Al<sub>6</sub>MnSi<sub>4</sub>O<sub>19</sub> (P2<sub>1</sub>/m) by r²SCAN+U → maximum spin moment within an atomic sphere 2.60 μ_B
FeRbF<sub>4</sub> (P4/mmm) by r²SCAN+U → maximum spin moment within an atomic sphere 4.03 μ_B